{"formula": "As1 Ga2 N1", "sg": "R3m, no. 160", "case": "at 3 gigapascals", "xc": "r2SCAN meta-GGA", "intrinsic resistivity at 300 K [μΩ-cm]": 46}
{"formula": "Mg1 Pb4 S5", "sg": "R-3m, no. 166", "case": "at 1 gigapascals", "xc": "DFT (PBEsol)", "remark": "without LO-TO splitting", "highest phonon wavenumber at q = 0 (without LO–TO splitting) [cm-1]": 280}